NaLuBi2O6 (R3) by r2SCAN → theoretical electronic band gap 1.12 eV